GeSiSb2O in Cc, under uniaxial strain of -1% in the [001] direction; PBEsol; unit-cell edge length a 11.33 Å; lattice parameter b 6.428 Å; length of lattice vector c 6.376 Å; calculated density 5.155 g/cm3; average nearest-neighbor distance 2.086 Å; smallest first-neighbour distance of oxygen 1.658 Å